{"formula": "free-standing brookite TiO2 nanosheet with (100) faces and 6 cation layers", "case": "indexing cell 9.2 Å × 5.4 Å × 5.1 Å, O-to-NH substitution density of 1 per 28 Å² per side", "xc": "r2SCAN on r2SCAN+rVV10 geometries", "remark": "not checked against measurements; these methods wrongly put other TiO2 phases below rutile", "energy relative to the bulk rutile (P42/mnm) phase and free NH3 and H2O at 0 K [meV per cation]": 504.9, "relative energy of the corresponding bulk phase (bulk rutile, P42/mnm, taken as zero) [meV per cation]": -28.7}